Computed values

Ag2CdSeSiTe3 (010) surface (space group Cm, No. 8), film thickness 13.1 Å / DFT (r2SCAN) / electron affinity: 4.36 eV
BrHK2S (010) surface (space group P21/m, No. 11), film thickness 12.0 Å / DFT (r2SCAN) / electron affinity: 1.32 eV
SSeSn (space group C2/c, No. 15), nanosheet, 2L / HSE06+D3 / electron affinity: 5.00 eV
I6SnSr2 (space group C2/m, No. 12), nanosheet, 2L / HISS+SOC / electron affinity: 3.57 eV